Calculated properties

| Crystal | Space group | Functional | Average volume per atom [Å³/atom] |
|---|---|---|---|
| ordered Sc₀.₇₅Ga₀.₂₅N | C2/m | DFT-r2SCAN | 11 |